Calculated properties

amorphous oxide with a metal composition of In:Ga:Zn = 2:1:3, H atom (neighbours Zn at 1.62 Å (which has 3 O), In at 1.84 Å (4 O); nearest O at 2.44 and 2.70 Å) at an O vacancy with one H 2.9 Å away (charge 0; as H on metal; the missing O was bonded to 3 In; the metals nearest to the vacant site are In at 2.1 Å, In at 2.5 Å, In at 2.6 Å, Ga at 2.7 Å and Ga at 3.1 Å); DFT (r2SCAN) (remark: not checked against measurements; a learned potential made the glass; the structure isn't a minimum in HSE06; it may ionize in a larger cell; this form is never the stable one in HSE06); isotropic hyperfine coupling a$_{iso}$(¹H): 34 MHz; principal ¹H hyperfine coupling constant of least magnitude: 32.3 MHz; A$_{mid}$(¹H) (hyperfine principal value of intermediate magnitude): 32.6 MHz; ¹H hyperfine interaction along the principal axis of strongest coupling: 37.1 MHz
amorphous In-Ga-Zn oxide (In:Ga:Zn = 1:2:1), H atom (neighbours Ga at 1.57 Å (which has 4 O); nearest O at 2.29 and 2.64 Å) at an O vacancy with one H 3.7 Å away (charge 0; as H on metal; the missing O was bonded to 1 In and 2 Ga; the metals nearest to the vacant site are In at 1.7 Å, Ga at 1.8 Å, In at 2.7 Å, Ga at 2.8 Å and Ga at 3.2 Å); DFT (r2SCAN) (remark: not checked against measurements; a learned potential made the glass; it may ionize in a larger cell; this form is never the stable one in HSE06); isotropic hyperfine coupling a$_{iso}$(¹H): 18.3 MHz; principal ¹H hyperfine coupling constant of least magnitude: 17.3 MHz; A$_{mid}$(¹H) (hyperfine principal value of intermediate magnitude): 17.5 MHz; ¹H hyperfine interaction along the principal axis of strongest coupling: 20.0 MHz
amorphous Ga-Zn mixed oxide with a molar Ga-to-Zn ratio of 1:5, H atom (neighbours Zn at 1.67 Å (which has 3 O), Zn at 1.74 Å (3 O); nearest O at 2.90 and 2.92 Å) at an O vacancy holding one H (charge 0; as H on metal; the missing O was bonded to 1 Ga and 2 Zn; nearest metals Zn at 1.8 Å, Zn at 2.1 Å, Zn at 2.7 Å, Ga at 2.7 Å and Zn at 2.8 Å); HSE06 on r2SCAN geometries (remark: not checked against measurements; a learned potential made the glass; this form is never the stable one in HSE06); isotropic hyperfine coupling a$_{iso}$(¹H): 5.7 MHz; principal ¹H hyperfine coupling constant of least magnitude: 4.6 MHz; A$_{mid}$(¹H) (hyperfine principal value of intermediate magnitude): 5.2 MHz; ¹H hyperfine interaction along the principal axis of strongest coupling: 7.3 MHz
amorphous Ga-Zn oxide (Ga:Zn = 5:1), H atom (neighbours Ga at 1.59 Å (which has 4 O); nearest O at 2.53 and 2.57 Å) at an O vacancy with one H 2.3 Å away (charge 0; as H on metal; the missing O was bonded to 3 Ga; the metals nearest to the vacant site are Ga at 1.6 Å, Ga at 1.7 Å, Ga at 1.9 Å, Zn at 3.2 Å and Ga at 3.3 Å); LAK on r2SCAN geometries (remark: not checked against measurements; a learned potential made the glass; this form is never the stable one in HSE06); isotropic hyperfine coupling a$_{iso}$(¹H): 14.8 MHz; principal ¹H hyperfine coupling constant of least magnitude: 12.7 MHz; A$_{mid}$(¹H) (hyperfine principal value of intermediate magnitude): 12.7 MHz; ¹H hyperfine interaction along the principal axis of strongest coupling: 19.1 MHz